Calculated properties

MS-PBEl run on Al1 Ga1 S1 Se1 Te1 in Cc, no. 9 (remark: doubtful: it includes the strain energy of another functional's geometry) finished: ΔEf = -0.67 eV atom⁻¹
HSE06 run on Ag3 Al1 La1 in I4mm, no. 107 (remark: doubtful: it includes the strain energy of another functional's geometry) finished: ΔEf = -0.24 eV atom⁻¹
WC run on Ca2BN2F in Pnma (remark: doubtful: it includes the strain energy of another functional's geometry) finished: ΔEf = -2.11 eV atom⁻¹
r2SCAN+rVV10 run on O7 Ti2 V2 in P-1, no. 2 (remark: doubtful: it includes the strain energy of another functional's geometry) finished: ΔEf = -3.00 eV atom⁻¹
LDA run on Co1 In3 in P42/mnm, no. 136 (remark: doubtful: it includes the strain energy of another functional's geometry) finished: ΔEf = -0.03 eV atom⁻¹
r2SCAN run on CoNiAgSb4 in C2/m (remark: doubtful: it includes the strain energy of another functional's geometry) finished: ΔEf = 0.02 eV atom⁻¹
BEEF-vdW run on Ag2 Cu1 in Fmmm, no. 69 (remark: doubtful: it includes the strain energy of another functional's geometry) finished: ΔEf = 0.08 eV atom⁻¹
LDA run on Ir1 Mg1 Zn1 in Imma, no. 74 (remark: doubtful: it includes the strain energy of another functional's geometry) finished: ΔEf = -0.32 eV atom⁻¹